At the r2SCAN+rVV10 level, a C atom (bonded to 2 C, and to 3 W of the surface; one of 2 alike) of intact adsorbed 3-hexyne on adsorbate-free W (110) facet (surface coverage 0.88 nm⁻²) shows a smallest bonded C–C distance of 1.42 Å, a C-C bond length (max) of 1.52 Å, a d_min(C_ads–W_surf) of 2.14 Å, a d_max(C–W) to the surface of 2.32 Å and a vertical offset Δz from the highest non-H atom of the pre-adsorption surface of 1.5 Å.

At the r2SCAN+rVV10 level, a C atom (bonded to 3 C and La; one of 3 alike) of intact adsorbed La(iPrCp)3 on α-cristobalite SiO2(101) with 4.9 single silanols per nm² (coverage 0.61 per nm²) shows a smallest bonded C–C distance of 1.42 Å, a C-C bond length (max) of 1.51 Å, a r(C-La) of 2.84 Å and a vertical offset Δz from the highest non-H atom of the pre-adsorption surface of 3.6 Å.

At the r2SCAN+rVV10 level, a C atom (bonded to 2 C and F) of intact adsorbed hexafluorobutadiene on bare C54-TiSi2(001) (coverage 0.64 per nm²) (remark: the thin slab distorts; the surface is metastable, as it has a lower form; at best metastable, as a reacted form is lower) shows a smallest bonded C–C distance of 1.34 Å, a C-C bond length (max) of 1.45 Å, a r(C-F) of 1.35 Å and a vertical offset Δz from the highest non-H atom of the pre-adsorption surface of 3.1 Å.

According to r2SCAN+rVV10, a C atom (in C9H15Pt; bonded to 3 C and Pt) of the adsorbed product of the step Pt(MeCp)Me3 → C9H15Pt* + H* (Pt(MeCp)Me3 dissociates at a C-H bond of the ring's methyl) on Ir(111)-(2×2) with 0.25 ML of O in fcc sites (surface coverage 0.98 nm⁻²) (remark: the product may have lower forms) has a smallest bonded C–C distance of 1.40 Å, a C-C bond length (max) of 1.48 Å, a r(C-Pt) of 2.38 Å and a vertical offset Δz from the highest non-H atom of the pre-adsorption surface of 1.5 Å.

According to r2SCAN+rVV10, a C atom (in C8H10O2Ru; bonded to 3 C and Ru; one of 2 alike) of the adsorbed product of the step Ru(dmbd)(CO)3 → Ru(dmbd)(CO)2* + CO* (dmbd = 2,3-dimethylbutadiene) on bare TiN (100) substrate (surface coverage 0.86 nm⁻²) (remark: the product may have lower forms) has a smallest bonded C–C distance of 1.42 Å, a C-C bond length (max) of 1.50 Å, a r(C-Ru) of 2.29 Å and a vertical offset Δz from the highest non-H atom of the pre-adsorption surface of 4.7 Å.

At the r2SCAN+rVV10 level, a C atom (bonded to 3 C and Pt) of intact adsorbed Pt(MeCp)Me3 on clean α-Al₂O₃(0001) slab (surface coverage 0.73 nm⁻²) shows a smallest bonded C–C distance of 1.41 Å, a C-C bond length (max) of 1.49 Å, a r(C-Pt) of 2.37 Å and a vertical offset Δz from the highest non-H atom of the pre-adsorption surface of 2.8 Å.

According to r2SCAN+rVV10, a C atom (in C5H9O2; bonded to 4 C) of reacted tBuCOOH (split into C5H9O2 (on Hf) and H (on O)) on hydroxylated m-HfO₂(-111) with terminal and bridging OH coverages of 2.3 and 2.3 nm⁻² (surface coverage 0.76 nm⁻²) (remark: other products may be lower) has a smallest bonded C–C distance of 1.52 Å, a C-C bond length (max) of 1.54 Å and a vertical offset Δz from the highest non-H atom of the pre-adsorption surface of 2.2 Å.

According to r2SCAN+rVV10, a C atom (bonded to 3 C and Ru; one of 2 alike) of intact adsorbed Ru(EtCp)2 on Ru(0001)-p(2×2)-O (θ = 1/4, hcp sites) (surface coverage 0.99 nm⁻²) has a smallest bonded C–C distance of 1.43 Å, a C-C bond length (max) of 1.51 Å, a r(C-Ru) of 2.21 Å and a vertical offset Δz from the highest non-H atom of the pre-adsorption surface of 3.4 Å.